First-principles data

Compound	Symmetry	System	Method	Upper cut-off frequency enclosing 50% of the integrated spectral thermal conductivity κ(ω) [cm^-1]	Upper cut-off frequency enclosing 90% of the integrated spectral thermal conductivity κ(ω) [cm^-1]
NaCu2O2	Pnma	at 300 K	r²SCAN	70	197
Al3AsTe3	Cm	T = 600 K	r²SCAN+rVV10	51	97
CrScCu2O4	P-3m1	T = 300 K	r²SCAN+U	82	244
ScAuGe	F-43m	at 600 K	r²SCAN	43	68
ZrSc2MnS6	R3	T = 600 K	r²SCAN	51	144
chalcopyrite SnZnAs2	I-42d	T = 600 K	r²SCAN+rVV10	40	99
BiInPd2Zr2	I-42d	T = 300 K	r²SCAN	41	98
Sc2P3N7	P-421m	T = 600 K	r²SCAN	92	464
Na4Ga3Ge3O12Cl	P-43n	at 300 K	r²SCAN	37	91
schafarzikite-type MgSb2O4	-	T = 600 K	r²SCAN	48	341
Li3GdP2	P-3m1	at 600 K	r²SCAN	56	220
TaPt3	Pmmn	at 600 K	r²SCAN	74	136